Q: What does r²SCAN give for Sc2CAs [P63/mmc]?
A: The highest nuclear quadrupole resonance frequency of arsenic is 82.3 MHz.

Q: What does r²SCAN give for Hf2Ni2Pd2InAl [P-4m2]?
A: The highest nuclear quadrupole resonance frequency of aluminum is 0.249 MHz.

Q: What does r²SCAN give for AgCu2AlSe4 [I-42m]?
A: The highest nuclear quadrupole resonance frequency of aluminum is 0.529 MHz, the Se-site Vzz is -2.88 ×10²¹ V/m² and the η of the EFG at Se is 0.94.

Task: estimate the r²SCAN+rVV10 result for Fr2KGdI6 [Fm-3m].
Answer: highest nuclear quadrupole resonance frequency of iodine 45.8 MHz

Task: estimate the r²SCAN+U result for NaLiCrCl6 [P312].
Answer: highest nuclear quadrupole resonance frequency of chlorine 11.3 MHz

Q: What does r²SCAN give for Ba2NiCuZn6 [Fm-3m]?
A: The highest nuclear quadrupole resonance frequency of zinc is 9.83 MHz.

Task: estimate the r²SCAN+rVV10 result for LiGaHfBr6 [P-31c].
Answer: highest nuclear quadrupole resonance frequency of bromine 59.6 MHz

Q: What does r²SCAN+rVV10 give for Fr2CuAsBr6 [Fm-3m]?
A: The highest nuclear quadrupole resonance frequency of bromine is 148 MHz.

Q: What does r²SCAN give for LiLaZn2Ge2 [P-3m1]?
A: The highest nuclear quadrupole resonance frequency of germanium is 1.14 MHz.

Task: estimate the r²SCAN result for BaRhZn2Ga [P4/mmm].
Answer: highest nuclear quadrupole resonance frequency of zinc 12.2 MHz, Ga-site Vzz -19.7 ×10²¹ V/m², η of the EFG at Ga 0.00, magnitude of the Ga quadrupole coupling constant 81.5 MHz and highest nuclear quadrupole resonance frequency of gallium 40.7 MHz

Task: estimate the r²SCAN result for barium samarium niobate (Ba2SmNbO6) [Fm-3m].
Answer: highest nuclear quadrupole resonance frequency of oxygen 0.319 MHz